Simulation summary

| compound | space group | system | method | remark | result |
|---|---|---|---|---|---|
| InN | P6₃mc | γ-line for a rigid shift of 1/3[1̄21̄0] on the (101̄0) plane, interplanar spacing 2.05 Å at the slip plane, free-electron concentration 2×10²⁰ cm⁻³ | PBEsol on r²SCAN geometries | not checked against measurements | unstable stacking fault energy γ_usf with relaxation only normal to the slip plane 1409 mJ/m² |
| CdTe | F4̄3m | γ-line for a rigid shift of 1/2[11̄0] on the (111) plane, shuffle set, free-electron concentration of 2×10²⁰ cm⁻³ | PBEsol on r²SCAN geometries | not checked against measurements | unstable stacking fault energy γ_usf with in-plane relaxation also allowed 367 mJ/m² |
| Ru | Fm3̄m | γ-line for a rigid shift of 1/6[112̄] on the (111) plane, on the plane adjacent to an intrinsic stacking fault (twinning path) | PBEsol on r²SCAN geometries | not checked against measurements | unstable stacking fault energy γ_usf relative to the perfect crystal, relaxed only along the fault normal 241 mJ/m²; generalised planar fault energy at full slip, measured from the fault-free crystal, with relaxation restricted to the normal direction -403 mJ/m² |
| AlN | F4̄3m | γ-line for a rigid shift of 1/6[112̄] on the (111) plane, glide-set plane | r2SCAN | not checked against measurements | unstable stacking fault energy γ_usf with relaxation only normal to the slip plane 2289 mJ/m²; u_max/u_slip on the γ-line, with relaxation only perpendicular to the slip plane 0.5; peak restoring shear stress from the GSFE curve, normal-only relaxation 40.86 GPa; γ-surface energy at the full slip vector, atoms relaxed only perpendicular to the slip plane -167 mJ/m² |
| BeSe | F4̄3m | γ-line for a rigid shift of 1/2[11̄0] on the (110) plane | HSE06 on r²SCAN geometries | not checked against measurements | unstable stacking fault energy γ_usf with relaxation only normal to the slip plane 1601 mJ/m² |
| GaP | F4̄3m | γ-line for a rigid shift of 1/2[11̄0] on the (111) plane, shuffle plane, 2% in-plane biaxial tension | r2SCAN | not checked against measurements | unstable stacking fault energy γ_usf with relaxation only normal to the slip plane 1619 mJ/m²; u_max/u_slip on the γ-line, with relaxation only perpendicular to the slip plane 0.5; peak restoring shear stress from the GSFE curve, normal-only relaxation 13.77 GPa |
| CdS | P63mc | slip by 1/3[-12-10] on (10-10), between atomic planes 2.40 Å apart | HSE06 on r²SCAN geometries | not checked against measurements | unstable stacking fault energy γ_usf with relaxation only normal to the slip plane 612 mJ/m² |
| Ir₃Ta | Pm3̄m | γ-line for a rigid shift of 1/2[110] on the (001) plane, interlayer distance across the slip plane: 1.95 Å | PBEsol on r²SCAN geometries | not checked against measurements | unstable stacking fault energy γ_usf with relaxation only normal to the slip plane 2072 mJ/m²; γ-surface energy at the full slip vector, atoms relaxed only perpendicular to the slip plane 636 mJ/m² |
| WSi2 | I4/mmm | slip by [100] on (011), between atomic planes 0.97 Å apart, under 2% tensile biaxial strain in the plane | RPBE on r²SCAN geometries | not checked against measurements | unstable stacking fault energy γ_usf with relaxation only normal to the slip plane 1749 mJ/m² |
| InSb | F4̄3m | γ-line for a rigid shift of 1/2[11̄0] on the (111) plane, shuffle set, ε_xx = ε_yy = −2% with x and y in the slip plane | r2SCAN | not checked against measurements | unstable stacking fault energy γ_usf with in-plane relaxation also allowed 627 mJ/m²; normalized displacement at the GSFE curve maximum, with sideways relaxation also allowed 0.5 |
| NiAl | Pm3̄m | shear displacement by [001] across the (100) plane | RPBE on r²SCAN geometries | not checked against measurements | unstable stacking fault energy γ_usf with relaxation only normal to the slip plane 1320 mJ/m² |
| MoSi₂ | I4/mmm | γ-line for a rigid shift of 1/2[11̄1] on the (110) plane, glide-plane interlayer distance 2.25 Å, biaxially stretched by 2% parallel to the slip plane | LDA on r²SCAN geometries | not checked against measurements | unstable stacking fault energy γ_usf with relaxation only normal to the slip plane 2275 mJ/m² |
| GaSb | F4̄3m | γ-line for a rigid shift of 1/6[112̄] on the (111) plane, twinning-type slip in the glide set, adjacent to an intrinsic stacking fault | PBEsol on r²SCAN geometries | not checked against measurements | unstable stacking fault energy γ_usf relative to the perfect crystal, relaxed only along the fault normal 1075 mJ/m²; generalised planar fault energy at full slip, measured from the fault-free crystal, with relaxation restricted to the normal direction 44.4 mJ/m² |
| Hf | P63/mmc | slip by 1/3[1-100] on (0001), under 2% tensile biaxial strain in the plane | PBEsol on r²SCAN geometries | not checked against measurements | unstable stacking fault energy γ_usf with relaxation only normal to the slip plane 468 mJ/m²; γ-surface energy at the full slip vector, atoms relaxed only perpendicular to the slip plane 346 mJ/m² |
| NiSi₂ | Fm3̄m | γ-line for a rigid shift of 1/2[11̄0] on the (111) plane, glide-plane interlayer distance 1.58 Å, biaxially stretched by 2% parallel to the slip plane | RPBE on r²SCAN geometries | not checked against measurements | unstable stacking fault energy γ_usf with in-plane relaxation also allowed 689 mJ/m² |
| BeO | P6₃mc | γ-line for a rigid shift of 1/3[21̄1̄0] on the (0001) plane, shuffle set | HSE06 on r²SCAN geometries | not checked against measurements | unstable stacking fault energy γ_usf with in-plane relaxation also allowed 2741 mJ/m² |
| Sn | I41/amd | slip by 1/2[1-11] on (110) | PBEsol on r²SCAN geometries | not checked against measurements | unstable stacking fault energy γ_usf with relaxation only normal to the slip plane 561 mJ/m² |
| BAs | F4̄3m | γ-line for a rigid shift of 1/2[11̄0] on the (111) plane, shuffle plane, 2% in-plane biaxial tension | HSE06 on r²SCAN geometries | not checked against measurements | unstable stacking fault energy γ_usf with relaxation only normal to the slip plane 3329 mJ/m² |
| NbP | I4₁md | shear displacement by [010] across the (001) plane, interlayer distance across the slip plane: 1.91 Å | RPBE on r²SCAN geometries | not checked against measurements | unstable stacking fault energy γ_usf with relaxation only normal to the slip plane 2039 mJ/m² |
| BN | P6₃mc | γ-line for a rigid shift of 1/3[21̄1̄0] on the (0001) plane, shuffle set | PBEsol on r²SCAN geometries | not checked against measurements | unstable stacking fault energy γ_usf with in-plane relaxation also allowed 6776 mJ/m² |
| TiAl | P4/mmm | γ-line for a rigid shift of 1/2[11̄0] on the (111) plane, ε_⊥ = +3% (tension positive), energies as enthalpies at the resulting constant normal stress | r2SCAN | not checked against measurements; a lower, probably false magnetic state was set aside | unstable stacking fault energy γ_usf with relaxation only normal to the slip plane 801 mJ/m²; u_max/u_slip on the γ-line, with relaxation only perpendicular to the slip plane 0.5 |
| VSi₂ | P6₂22 | γ-line for a rigid shift of 1/3[112̄0] on the (0001) plane, interlayer distance across the slip plane: 2.11 Å | RPBE on r²SCAN geometries | not checked against measurements | unstable stacking fault energy γ_usf with relaxation only normal to the slip plane 2009 mJ/m² |
| InAs | F4̄3m | γ-line for a rigid shift of 1/2[110] on the (001) plane, interlayer distance across the slip plane: 1.53 Å | LDA on r²SCAN geometries | not checked against measurements | unstable stacking fault energy γ_usf with relaxation only normal to the slip plane 1423 mJ/m² |
| CdSe | F4̄3m | γ-line for a rigid shift of 1/6[112̄] on the (111) plane, glide-set plane | PBEsol on r²SCAN geometries | not checked against measurements | unstable stacking fault energy γ_usf with relaxation only normal to the slip plane 602 mJ/m²; γ-surface energy at the full slip vector, atoms relaxed only perpendicular to the slip plane 6.8 mJ/m² |
| V | Im3̄m | γ-line for a rigid shift of 1/2[11̄1] on the (110) plane, 2% in-plane biaxial compression | r2SCAN | not checked against measurements | unstable stacking fault energy γ_usf with relaxation only normal to the slip plane 682 mJ/m²; u_max/u_slip on the γ-line, with relaxation only perpendicular to the slip plane 0.5; peak restoring shear stress from the GSFE curve, normal-only relaxation 8.37 GPa |
| Cu | Fm3̄m | γ-line for a rigid shift of 1/2[110] on the (001) plane | r2SCAN | not checked against measurements | unstable stacking fault energy γ_usf with relaxation only normal to the slip plane 851 mJ/m²; u_max/u_slip on the γ-line, with relaxation only perpendicular to the slip plane 0.5; peak restoring shear stress from the GSFE curve, normal-only relaxation 11.32 GPa |
| AuSn | P6₃/mmc | shear displacement by [0001] across the (112̄0) plane, interlayer distance across the slip plane: 2.18 Å | RPBE on r²SCAN geometries | not checked against measurements | unstable stacking fault energy γ_usf with in-plane relaxation also allowed 356 mJ/m² |
| IrAl | Pm3̄m | shear displacement by [001] across the (110) plane | RPBE on r²SCAN geometries | not checked against measurements | unstable stacking fault energy γ_usf with relaxation only normal to the slip plane 1620 mJ/m² |
| ZnO | P6₃mc | γ-line for a rigid shift of 1/3[11̄00] on the (0001) plane, slip between the narrowly spaced planes (glide set), 10×10²⁰ valence-band holes per cubic centimetre | LDA on r²SCAN geometries | not checked against measurements | unstable stacking fault energy γ_usf with relaxation only normal to the slip plane 1034 mJ/m²; γ-surface energy at the full slip vector, atoms relaxed only perpendicular to the slip plane 51.0 mJ/m² |
| RuAl | Pm-3m | slip by [001] on (110), under 2% compressive biaxial strain in the plane | PBEsol on r²SCAN geometries | not checked against measurements | unstable stacking fault energy γ_usf with relaxation only normal to the slip plane 1138 mJ/m² |
| ZnTe | F4̄3m | γ-line for a rigid shift of 1/6[112̄] on the (111) plane, slip between the narrowly spaced planes (glide set), 3% out-of-plane tension, p–V-type work against that constant normal stress counted | PBEsol on r²SCAN geometries | not checked against measurements | unstable stacking fault energy γ_usf with relaxation only normal to the slip plane 579 mJ/m²; γ-surface energy at the full slip vector, atoms relaxed only perpendicular to the slip plane 19.2 mJ/m² |
| ZnSe | F4̄3m | γ-line for a rigid shift of 1/2[11̄0] on the (111) plane, shuffle set, free-electron concentration of 2×10²⁰ cm⁻³ | r2SCAN | not checked against measurements | unstable stacking fault energy γ_usf with in-plane relaxation also allowed 739 mJ/m²; normalized displacement at the GSFE curve maximum, with sideways relaxation also allowed 0.5 |